First-principles data

tetragonal VCo₆Ge [P4/mmm], neutral vacancy on the vanadium sublattice, 32-atom supercell, elemental reference states
functional: PET-OMat-S (machine-learned potential)
formation energy: 2.77 eV

tetragonal NaAgF₄ [I4/mcm], neutral vacancy on the Na sublattice, 24-atom supercell, elemental reference states
functional: TM
remark: doubtful: it includes the strain energy of another functional's geometry
formation energy: 6.86 eV

Sc2In3GaN6 [C2/m], neutral N vacancy (next to 1 Ga, 4 In and 1 Sc), 36-atom cell, from the pure elements
functional: HSE06
remark: doubtful: it includes the strain energy of another functional's geometry
formation energy: 2.06 eV

tetragonal Ti₃Ru₈Al₅ [I4mm], neutral vacancy on the Ru sublattice (site 4 of 4), 32-atom supercell, elemental reference states
functional: r2SCAN
formation energy: 2.03 eV

tetragonal In₄Ga₃Sb₇ [I4̄m2], neutral vacancy on the In sublattice (site 2 of 2), 28-atom supercell, elemental reference states
functional: r2SCAN+D3(BJ)-ATM
formation energy: 2.72 eV

Mg3Zr [P4/mmm], neutral Zr vacancy, 48-atom cell, Zr-rich
functional: r2SCAN
formation energy: 2.12 eV

orthorhombic MnCoAl₁₂ [Amm2], neutral vacancy on the Al sublattice (next to 9 Al and 2 Mn), 28-atom supercell, elemental reference states
functional: SevenNet-l3i5 (machine-learned potential)
formation energy: 1.45 eV

monoclinic SrIr₅Zn₇ [C2], neutral antisite Ir on the Zn sublattice (next to 4 Ir and 6 Zn), 26-atom supercell, elemental reference states
functional: PBEsol
formation energy: 1.43 eV

Sn₃S₄Se₂, neutral antisite Se on the Sn sublattice (next to 5 S and 1 Se) in a sheet, 27-atom supercell, elemental reference states
functional: PBEsol+D3(BJ)
remark: doubtful: it includes the strain energy of another functional's geometry
formation energy: 2.10 eV

tetragonal Ag₆ZnGa [P4/mmm], neutral native Zn interstitial, 32-atom supercell, elemental reference states
functional: r2SCAN+D4
formation energy: 1.72 eV

tetragonal Sr₂Zn₅Sn₃ [P4mm], neutral vacancy on the Sn sublattice (site 2 of 3), 30-atom supercell, elemental reference states
functional: r2SCAN
formation energy: 1.08 eV

monoclinic PbCdSn₂Se₄ [Pm], neutral vacancy on the Sn sublattice (site 1 of 2), 32-atom supercell, elemental reference states
functional: LDA
remark: doubtful: it includes the strain energy of another functional's geometry
formation energy: 1.47 eV

trigonal SrPbTeO₆ [P312], neutral native Pb interstitial, 27-atom supercell, elemental reference states
functional: SCAN
remark: doubtful: it includes the strain energy of another functional's geometry
formation energy: 0.29 eV

rhombohedral Zr₅P₂S₄ [R3̄m], neutral vacancy on the S sublattice (6-fold site), 33-atom supercell, elemental reference states
functional: rVV10
formation energy: 4.57 eV

trigonal Hf₃Sn₂S₅Se₅ [P3m1], neutral antisite S on the Sn sublattice (site 2 of 2), 45-atom supercell, elemental reference states
functional: MS0
remark: doubtful: it includes the strain energy of another functional's geometry
formation energy: 2.77 eV

ScGaN2 [R-3m], neutral Ga vacancy, 28-atom cell, from the pure elements
functional: MACE-MPA-0 (machine-learned potential)
formation energy: 2.16 eV

monoclinic Zn₂Si₃O₈ [C2/m], neutral vacancy on the O sublattice (next to 3 Si and 1 Zn), 39-atom supercell, elemental reference states
functional: r2SCAN
formation energy: 6.31 eV

trigonal Ba₃Sc₂TaO₉ [P3̄m1], neutral vacancy on the Ba sublattice (site 2 of 2), 30-atom supercell, elemental reference states
functional: WC
remark: doubtful: it includes the strain energy of another functional's geometry
formation energy: 9.83 eV

WSe6ICl6 [P-1], neutral Se vacancy (site 3 of 3), 28-atom cell, from the pure elements
functional: r2SCAN+D3(BJ)
formation energy: 0.45 eV

tetragonal Sc₂Pd₂Ag [P4/mbm], neutral B interstitial, 30-atom supercell, elemental reference states
functional: SevenNet-l3i5 (machine-learned potential)
formation energy: 0.79 eV

monoclinic Ti₂PdSi₂ [C2/m], neutral antisite Pd on the Ti sublattice (site 1 of 2), 30-atom supercell, elemental reference states
functional: BEEF-vdW
remark: doubtful: it includes the strain energy of another functional's geometry
formation energy: 0.76 eV

rhombohedral Ca₂AsI [R3̄m], neutral F interstitial, 28-atom supercell, elemental reference states
functional: SevenNet-l3i5 (machine-learned potential)
formation energy: -3.62 eV

tetragonal MgRu₄FeGa₂ [P4/mmm], neutral antisite Mg on the Ga sublattice (14-fold site), 32-atom supercell, elemental reference states
functional: r2SCAN
remark: not the ground state; doubtful: it includes the strain energy of another functional's geometry
formation energy: 1.45 eV

PdNi5Se8 [I-4m2], neutral Ni vacancy (4-fold site), 28-atom cell, from the pure elements
functional: rVV10
remark: doubtful: it includes the strain energy of another functional's geometry
formation energy: 0.72 eV